gaseous Sc(Me-amd)3, 10 Pa in 100 Pa of N2, Me-amd: N,N'-dimethylacetamidinate by unimolecular rate theory on PBE0-D3(BJ) (remark: the same calculation in ωB97M-V missed its lab check on main-group rates) -> log10 of an upper bound on the total one-step unimolecular decomposition rate in s⁻¹ at 100 °C -19.4, log10 of an upper bound on the total one-step unimolecular decomposition rate in s⁻¹ at 200 °C -11.4, log10 of an upper bound on the total one-step unimolecular decomposition rate in s⁻¹ at 300 °C -6.2, log10 of an upper bound on the total one-step unimolecular decomposition rate in s⁻¹ at 400 °C -2.5, temperature at which the upper bound on the total single-step unimolecular decomposition rate constant reaches 0.01 s⁻¹ 420 °C
CH3NCH2 on Si-terminated NbSi2(10-12) by RPBE//rev-vdW-DF2 (remark: the same calculation in rev-vdW-DF2 missed its lab check) -> adsorbate binding energy (negative = attractive) -0.87 eV, formation energy (gas-phase references: CH4, NH3, H2) 2.45 eV